{"compound": "shorted parallel-plate capacitor made of (0001)-oriented WZ ZnO and (111)-oriented, tantalum-terminated TaC electrodes", "system": "8 cation planes thick, rock-salt TaC strained to fit the film, single domain, planes counted from the interface that the polarization points away from", "method": "r2SCAN+rVV10", "remark": "not checked against measurements; an interface reacted", "polar cation–anion offset (out of plane, cation plane no. 1) [Å]": 0.65, "polar cation–anion offset (out of plane, cation plane no. 2) [Å]": 0.68, "polar cation–anion offset (out of plane, cation plane no. 3) [Å]": 0.66, "polar cation–anion offset (out of plane, cation plane no. 4) [Å]": 0.65, "polar cation–anion offset (out of plane, cation plane no. 5) [Å]": 0.64, "polar cation–anion offset (out of plane, cation plane no. 6) [Å]": 0.64}
{"compound": "a shorted capacitor of polar (Pca21) Hf0.5Zr0.5O2 (111) between Rh(111) electrodes", "system": "6 cation planes thick, ordered alloy, fcc Rh strained to fit the film, abrupt single-domain model, polarization counted from cubic fluorite, with 1/2 O added for each outermost cation at its top interface, polarized away from the top interface, planes counted from the interface that the polarization points away from", "method": "r2SCAN+rVV10", "remark": "not checked against measurements", "polar cation–anion offset (out of plane, cation plane no. 1) [Å]": 0.15, "polar cation–anion offset (out of plane, cation plane no. 2) [Å]": 0.14, "polar cation–anion offset (out of plane, cation plane no. 3) [Å]": 0.15, "polar cation–anion offset (out of plane, cation plane no. 4) [Å]": 0.15, "polar cation–anion offset (out of plane, cation plane no. 5) [Å]": 0.15, "polar cation–anion offset (out of plane, cation plane no. 6) [Å]": 0.20}
{"compound": "Au(111)/Pca2_1-HfO₂(111)/Au(111) junction in short circuit", "system": "6 cation planes thick, fcc Au strained to fit the film, abrupt single-domain model, P relative to cubic fluorite, planes numbered from the interface P points away from", "method": "r2SCAN+rVV10", "remark": "not checked against measurements; the electrode is strained by up to 7.7%; an electrode reconstructed", "polar cation–anion offset (out of plane, cation plane no. 1) [Å]": 0.13, "polar cation–anion offset (out of plane, cation plane no. 2) [Å]": 0.14, "polar cation–anion offset (out of plane, cation plane no. 3) [Å]": 0.15, "polar cation–anion offset (out of plane, cation plane no. 4) [Å]": 0.15, "polar cation–anion offset (out of plane, cation plane no. 5) [Å]": 0.15, "polar cation–anion offset (out of plane, cation plane no. 6) [Å]": 0.17}
{"compound": "a shorted capacitor of wurtzite Ga0.67Sc0.33N (0001) between N-ended HfN(111) electrodes", "system": "8 cation planes thick, ordered alloy with zigzag chains of the rarer cation, rock-salt HfN strained to fit the film, abrupt single-domain model, planes counted from the interface that the polarization points away from", "method": "r2SCAN+rVV10", "remark": "not checked against measurements; an electrode reconstructed", "polar cation–anion offset (out of plane, cation plane no. 1) [Å]": 0.51, "polar cation–anion offset (out of plane, cation plane no. 2) [Å]": 0.52, "polar cation–anion offset (out of plane, cation plane no. 3) [Å]": 0.54, "polar cation–anion offset (out of plane, cation plane no. 4) [Å]": 0.55, "polar cation–anion offset (out of plane, cation plane no. 5) [Å]": 0.55, "polar cation–anion offset (out of plane, cation plane no. 6) [Å]": 0.54}